First-principles data

Task: estimate the derived from G₀W₀@HSE06 result for KN(NH2) (C2/m) (start: HSE06).
Answer: one-shot GW bandgap correction ΔEg on top of HSE06 3.15 eV

Q: What does derived from G₀W₀@HSE06 give for Cs2PbF6 (P-3m1)?
A: The one-shot GW bandgap correction ΔEg on top of HSE06 is 2.23 eV.